Simulation summary

According to HSE06 on r²SCAN geometries, an In atom (bonded to 4 O; to 5 O without the defect; 3.37 Å from the defect) at an O vacancy holding two H (charge +2; as one H on metal and a hydroxyl; the missing O was bonded to 2 In and 1 Zn; nearest metals In at 2.0 Å, Zn at 2.5 Å, Zn at 2.8 Å, Zn at 3.7 Å and Ga at 4.0 Å) in reduced-density amorphous InGaZnO4 (ρ = 4.75 g cm⁻³) (remark: such values missed their lab check, which had only other elements; a learned potential made the glass; includes a lasting rearrangement of the glass) has a ¹¹⁵In quadrupolar coupling constant C_Q of -318 MHz.
At the r²SCAN+rVV10 level, the etch step (*Si)(*SiF)2SiF + HF(g) → (*Si)(*SiF)SiF2 + *SiHF (HF breaking the Si-Si chain bond) on Si(110) surface with each topmost Si atom bonded to one F atom (1.25 nm² cell) (remark: its k-points omit Γ, so the gap may be too wide) shows a position of the slab's highest filled level prior to reaction, with the vacuum level set to zero of -7.01 eV and an energy of the lowest unoccupied state of the initial slab, referenced to vacuum of -5.02 eV.
According to CCSD(T)//ωB97X-D3(BJ), electron-impact ion-pair formation from gas-phase SiFClBr giving SiFBr⁺ and Cl⁻ (remark: not checked against measurements) has a thermochemical threshold at 0 K of 9.06 eV.
At the HSE06-D3(BJ)//r²SCAN+rVV10 with a CCSD(T) cluster correction level, the etch step (*O)2SiF2 + CF4(g) → (*O)SiF3 + *OCF3 (CF4 breaking the Si-O back bond) on OH-terminated α-quartz SiO2(0001) (geminal silanols, 9.7 OH/nm²) (1.44 nm² cell) (remark: not checked against measurements) shows a reactant adsorption energy (negative if bound) of -0.13 eV and an energy of reaction (infinitely separated reactants to product) of 2.01 eV.
According to scalar-relativistic r²SCAN, an isolated pair of neutral Sr and Tc atoms (lowest electronic state found, positive if the Tc end is positive) has a dipole moment at R = 1.3 Å of 0.32 D, a dipole moment at R = 1.4 Å of -0.17 D, a dipole moment at R = 1.5 Å of -0.76 D, a dipole moment at R = 1.6 Å of -1.42 D, a dipole moment at R = 1.8 Å of -2.76 D and a dipole moment at R = 2 Å of -4.88 D.
At the RPBE on rescaled rev-vdW-DF2 geometries level, O in place of one Ru atom 2.3 Å below the Ru(10-11) surface (O relaxes off the site) (remark: the same calculation in rev-vdW-DF2 missed its lab check on pure metals; metastable, as the impurity lies over 1 eV lower away from the site) shows an O_Ru defect formation energy with chemical potentials from gas-phase H2O minus H2 for O and the elemental solid for Ru of 4.11 eV and an impurity segregation energy, E(this site) − E(same site type 4.4 Å deep) of 0.04 eV.
According to rev-vdW-DF2//r²SCAN+rVV10, the reaction HfCl4 → HfCl3* + Cl* at a full inhibitor layer of benzaldehyde (bound by benzaldehyde → C7H5O* + ½ H2; 2.0 per nm²) on bare W(110) surface (1.48 nm² cell) (remark: not checked against measurements; from a constrained structure, not a true saddle; the inhibitors move aside, over an unknown barrier) has a ΔE‡ relative to the separated reactants of -1.18 eV, an activation barrier from the adsorbed state of 0.05 eV and a ΔE‡ shift of the TS level by the inhibitor (inhibited − uninhibited, best site on each) of 1.44 eV.
At the ωB97X-D3(BJ) level, gaseous ScCp⁺ (doublet, cation of: (cyclopentadienyl)scandium) shows a Hirshfeld charge q(Sc) of 0.94 e, a net Hirshfeld charge on the C₅H₅ ligand of 0.06 e, a Sc Hirshfeld spin population of 0.90 and a Hirshfeld α − β electron population of the cyclopentadienyl ligand of 0.10.
According to rev-vdW-DF2//r²SCAN+rVV10, the reaction C2H5* + H* → C2H6(g) (recombinative desorption) at two bonded surface atoms (Ga-C2H5 and N-H) on otherwise adsorbate-free GaN(10-10) surface (1.32 nm² cell) (remark: not checked against measurements) has a reaction energy including product desorption of 1.57 eV, a reaction energy with products still adsorbed of 1.26 eV and an E_des (product) of 0.31 eV.
At the r²SCAN+rVV10 level, Si-doped polar orthorhombic ZrO2 (Pca2₁) with Si on 6.25% of cation sites ((001) film at -2% biaxial strain, one quasi-random Zr30Si2O64 cell) shows a mean qB(Si) of 3.31 e, a mean qB(Zr) of 2.69 e and a mean qB(O) of -1.36 e.
According to ωB97X-D3(BJ), Al(C2H5)3 + CH3OH → Al(C2H5)2(CH3O) + C2H6 (gas-phase protonolysis) has an entropy of reaction at 298 K and 1 bar of -6.8 J/(mol K) and a ZPE contribution to the enthalpy of reaction of 4.0 kJ mol⁻¹.
At the LAK on r²SCAN geometries level, an O atom (bonded to 4 In at 2.18 to 2.31 Å) (the lower in coupling of 2 such) in am-In2O3 (defect-free, quenched sample 4) (remark: such values missed their lab check; a learned potential made the glass) shows a nuclear quadrupole coupling constant C_Q of ¹⁷O of -1.58 MHz.
At the r2SCAN level, substitutional Be on the In sublattice at an anti-phase boundary on (110) in InP (space group F-43m, cubic) (after sliding sideways from the ideal structure, charge -1) (remark: not checked against measurements; the reference site may not be converged) shows an E_seg at the site nearest the fault plane, negative for binding of 0.130 eV and a segregation energy at the lowest-energy site near the fault (negative = bound) of 0.069 eV.
At the B3LYP-D4/C-PCM with no outer waters level, [Pb(C3H4N2)(OH)(H2O)2]⁺(aq) (distorted seesaw, singlet, ligand bound by 1 ring N, protonated at ring N; ligand, in any protonation state: pyrazole) shows a harmonic frequency of the highest-energy normal mode of 3832 1/cm.
According to optB88-vdW//rev-vdW-DF2, CO2 adsorbed on the Ir(111) surface precovered with 5.8 × 10^14 CO/cm² (1.03 nm² cell) (remark: the same calculation in rev-vdW-DF2 missed its lab check on clean surfaces) has a binding energy to the surface (negative if bound) of -0.30 eV and a shift in adsorption energy vs. the clean surface (positive if weaker) of -0.07 eV.
At the PBEsol on r²SCAN+rVV10 geometries level, Hf-substituted perovskite CaTiO3 (6 Hf on Ti sites per 8 formula units) (one quasi-random cell, stress-free, space group P1, pseudocubic axes a ≤ b ≤ c) (remark: not checked against measurements) shows a ⟨Z*aa⟩ of Ti of 5.81 e, a mean Born effective charge Z*bb of Ti of 5.81 e, a ⟨Z*cc⟩ of Ti of 5.51 e, a ⟨Z*aa⟩ of O of -2.72 e, a mean Born effective charge Z*bb of O of -2.76 e and a ⟨Z*cc⟩ of O of -2.69 e.
According to LAK on r²SCAN geometries, a Ga atom (bonded to 5 O; 3.56 Å from the defect) at an O vacancy holding one H (charge +1; as H on metal; the missing O was bonded to 3 Ga; nearest metals Ga at 1.7 Å, Ga at 1.9 Å, Ga at 2.5 Å, Ga at 3.1 Å and Ga at 3.5 Å) in am-Ga2O3 (remark: such values missed their lab check; a learned potential made the glass) has a C_Q (e²qQ/h) of ⁷¹Ga of -12.4 MHz.
At the r²SCAN+rVV10//rev-vdW-DF2 level, the AlH(CH3)2I* + TiI3* ⟶ Ti(CH3)I3* + AlH(CH3)I* step at the Al-terminated γ-TiAl (110) slab (remark: this method puts whole depositions too far uphill; an adsorbate has partly split; the slab's lower magnetic state isn't used) shows a ΔrE for separately adsorbed species of -0.24 eV.
At the r²SCAN + Boltzmann transport with electron-phonon scattering level, fluorite-type In2Pt (remark: this method missed its lab check on Hall coefficients for a constant mean free path) shows an ordinary low-field Hall coefficient RH at 295 K (negative for electrons) of 1.58 ×10⁻¹⁰ m³/C and a phonon-limited Hall mobility μH at 295 K of 28 cm²/Vs.
According to r2SCAN, a Sb-for-Al substitution (SbAl) in α-Al2O3 (space group R-3c, rhombohedral) (charge +2) (remark: such values missed their lab check) has a mean initial-state O 1s binding energy shift of 3 atoms at 1.9 Å from the defect centre, relative to the pristine crystal of 2.14 eV, a mean initial-state O 1s binding energy shift of 3 atoms at 2.0 Å from the defect centre, relative to the pristine crystal of 1.93 eV and a mean initial-state O 1s binding energy shift of 3 atoms at 3.2 Å from the defect centre, relative to the pristine crystal of 0.85 eV.
According to LAK on r²SCAN geometries, an O atom (bonded to 3 In and 1 Ga; 3.49 Å from the defect) at interstitial H (charge +1; as a hydroxyl; nearest metals In at 2.4 Å, In at 2.6 Å, Ga at 2.6 Å, Ga at 2.6 Å and Zn at 2.7 Å) in amorphous 3:2:1 indium-gallium-zinc oxide (remark: such values missed their lab check; a learned potential made the glass; the sign means little, as η is near 1) has a nuclear quadrupole coupling constant C_Q of ¹⁷O of 1.64 MHz.
According to r2SCAN, Zn interstitial in hydrogenated amorphous silicon nitride (a-SiN:H, 20 at.% H) (charge +2, mean over cells' lowest sites) (remark: the glass is a bond-switching model; the guest binds to a flaw of the glass in some cells) has an atoms-in-molecules (AIM) charge on Zn of 1.17 e and a net spin moment of 0 Bohr magnetons.
According to scalar-relativistic ωB97M-V, an isolated system of one neutral nickel atom and one neutral strontium atom (lowest electronic state found, head-on collision, by centre-of-mass energy) (remark: not checked against measurements) has a distance of closest approach at 1 eV of 1.844 Å, a distance of closest approach at 3 eV of 1.684 Å, a distance of closest approach at 10 eV of 1.470 Å, a distance of closest approach at 30 eV of 1.257 Å, a distance of closest approach at 100 eV of 1.010 Å and a distance of closest approach at 300 eV of 0.801 Å.
At the r²SCAN+rVV10 level, a top Ga atom (originally bonded to 5 F) carrying 1 HCOO (the surface has 1 F fewer) on GaF3(01-12) slab at its fivefold-coordinated site (2.01 nm² cell) shows a q_Bader(Ga) of 2.22 e, a Q_Bader(ligands, total) of -0.62 e, an outward displacement of the Ga atom of 0.20 Å, a smallest bond length linking the gallium atom to the surface of 1.88 Å and a CN of Ga to the surface (remaining bonds, excluding ligands) of 5.